TaN (P-62m), H migration by the interstitial mechanism, no tunneling, in the slowest direction, within the (001) plane by RPBE + harmonic transition-state theory on rescaled r2SCAN geometries and vibrations (remark: not checked against measurements) => log10 of the diffusion coefficient in m²/s at 100 °C -45.2, log10 of the diffusion coefficient in m²/s at 400 °C -27.7, log10 of the diffusion coefficient in m²/s at 800 °C -19.6, activation energy for diffusion from the Arrhenius slope at 400 °C 2.91 eV, log₁₀ of the diffusivity prefactor in m²/s at 400 °C -5.9